Simulation summary

Within r²SCAN+rVV10, a substrate-free Hf0.5Zr0.5O2 film 8 cation layers thick, cut parallel to the (110) plane of the monoclinic P21/c crystal (Hf and Zr in alternate planes, with 3 HCl taken up on each face per 38 Å² cell) (remark: not checked against measurements; sensitive to the arrangement of H) is found to have a distance between cation planes 1 and 2, counting from the side with the higher vacuum potential of 1.611 Å, a distance between cation planes 2 and 3, counting from the side with the higher vacuum potential of 2.043 Å, a distance between cation planes 3 and 4, counting from the side with the higher vacuum potential of 1.561 Å, a distance between cation planes 4 and 5, counting from the side with the higher vacuum potential of 2.076 Å, a distance between cation planes 5 and 6, counting from the side with the higher vacuum potential of 1.560 Å and a distance between cation planes 6 and 7, counting from the side with the higher vacuum potential of 2.042 Å.